{"formula": "TaHfCN", "sg": "P3m1", "case": "B replacing C (B_C), 1 out of 9", "xc": "r2SCAN", "substitutional energy [eV]": 1.0}
{"formula": "Ag3NO3Se", "sg": "R3c", "case": "Ca replacing Ag (Ca_Ag), 1 out of 12", "xc": "r2SCAN+D3(BJ)-ATM+SOC", "remark": "doubtful: it includes the strain energy of another functional's geometry", "substitutional energy [eV]": -4.5}